DFT results

| crystal | symmetry | case | functional | remark | result |
|---|---|---|---|---|---|
| CC(O)CHC(C)O* → CCCHC(C)O* + O* step on the (001) face of Al/Cu-terminated η2-CuAl, indexed with b < c < a | - | - | harmonic transition-state theory on optB88-vdW//rev-vdW-DF2 | the same calculation in rev-vdW-DF2 missed its lab check on barriers; the surface itself rearranges | log10 of the forward rate constant in s⁻¹ at 200 °C 5.5; log10 of the forward rate constant in s⁻¹ at 300 °C 6.9; log10 of the forward rate constant in s⁻¹ at 400 °C 7.9; log10(k_rev/s⁻¹) at 300 °C, per site at unit coverages -4.0 |
| V_Al near the Si3N4/Al0.25Ga0.75N interface on the polar faces of Al0.25Ga0.75N | - | 3.9 Å into the Al0.25Ga0.75N from interface 2, the N face, (000-1), of Al0.25Ga0.75N against Si3N4, at a site bonded to 4 N | HISS | one site in one model; the same calculation in HSE06 missed its lab check | effective correlation energy U_eff at charge state 0 0.60 eV |
| reaction Rh(EtCp)(cod)* → Rh(cod)* + (EtCp)* on Rh(211) precovered with 7.3 CO per nm² | - | 1.78 nm² cell, cod: 1,5-cyclooctadiene | rev-vdW-DF2 | this method missed its lab check on clean surfaces' barriers | activation energy from the adsorbed reactant 0.68 eV; apparent activation barrier, referenced to the gas-phase reactant -1.37 eV |
| NbN | P-6m2, #187 | vacancy-mediated gallium diffusion, on N's site, paired with a vacancy of N | RPBE on r2SCAN geometries | the same calculation in r2SCAN missed its lab check | Q at fixed vacancy concentration 2.56 eV |
| diffusion of H in bulk bcc W | - | - | GGA-PBEsol | the same calculation in r2SCAN missed its lab check | E_a (diffusion, incl. any defect formation) 0.21 eV |
| amorphous indium-zinc oxide (5:1 In:Zn) | - | 102 O atoms, defect-free, quenched sample 4 | HSE06 on r2SCAN geometries | such values missed their lab check; a learned potential made the glass | all-site mean magnitude of C_Q (e²qQ/h) for ¹⁷O 3.20 MHz; magnitude of the ¹⁷O quadrupole coupling constant C_Q averaged over the 26 atoms with 3 metal nearest neighbors 4.75 MHz; magnitude of the ¹⁷O quadrupole coupling constant C_Q averaged over the 74 atoms with 4 metal nearest neighbors 2.66 MHz |
| amorphous-phase Ga2O3 | - | O atom (bonded to 3 Ga; to 2 Ga without the defect; 3.09 Å from the defect) at interstitial H (charge -1; as a hydroxyl; nearest metals Ga at 2.4 Å, Ga at 2.5 Å, Ga at 2.8 Å, Ga at 3.0 Å and Ga at 3.0 Å) | LAK on r2SCAN geometries | such values missed their lab check; a learned potential made the glass; metals trap two of the electrons; includes a lasting rearrangement of the glass | ¹⁷O quadrupole coupling C_Q (eQV_zz/h) 6.03 MHz |
| Nb solute atom at the Σ3 (112) symmetric tilt grain boundary about [1-10] in fcc Ir | - | most stable site, one solute atom per 0.72 nm² | r²SCAN | - | smallest Nb-Ir spacing around the Nb solute 2.65 angstrom; Bader charge of the Nb solute 1.64 e; Voronoi volume of the Nb solute 15.8 Å3 |
| interstitial Ge in amorphous In2O3 | - | Fermi level at mid-gap | r2SCAN+rVV10 on r2SCAN geometries | not checked against measurements; a learned potential made the glass; the cell was lower at charge +3, which isn't counted | equilibrium charge state 4 e |
| adsorbate-free Pd(111) | - | surface Pd atom (bonded to 2 H and 9 Pd, and to Si of the adsorbate; 0.2 Å above the adsorbate-free surface's top heavy atom) beside reacted SiH4 (split into SiH (on Pd) and 3 × H (on Pd)), coverage 0.95 per nm² | r2SCAN on r2SCAN+rVV10 geometries | other products may be lower | Bader charge on Pd in the ground state -0.20 e; Pd Bader charge (core-hole state, incl. hole charge) 0.07 e |
| amorphous gallium-zinc oxide (2:1 Ga:Zn) | - | O atom (bonded to 2 Ga and 1 Zn; 3.19 Å from the defect) at an O vacancy (charge 0; the missing O was bonded to 3 Ga; nearest metals Ga at 1.4 Å, Ga at 1.5 Å, Ga at 2.8 Å, Ga at 3.4 Å and Ga at 3.6 Å) | r²SCAN | not checked against measurements; a learned potential made the glass; includes a lasting rearrangement of the glass; with the core hole its sign may differ | initial-state O 1s binding energy relative to the average for oxygen in the defect-free film -0.24 eV; ΔE_B(O 1s, initial state) with respect to the same site in the defect-free cell -0.35 eV |
| amorphous oxide with a metal composition of In:Ga:Zn = 1:4:1 | - | Zn atom (bonded to 4 O at 1.91 to 2.33 Å), defect-free, quenched sample 3 | HSE06 on r2SCAN geometries | such values missed their lab check; a learned potential made the glass | electric quadrupole interaction constant C_Q(⁶⁷Zn) -44.2 MHz |